Compound & Space group & Case & Theory & Remark & Mean NN distance [Å] & Slab thickness d between the centres of the outermost atoms [Å] & Minimum atomic pair distance r$_{min}$ [Å] \\
\hline
rutile VO$_2$ & P4$_2$/mnm & (100) slab, 6.9 Å thick film & DFT-PBEsol & doubtful & 1.812 & 6.541 & 1.763 \\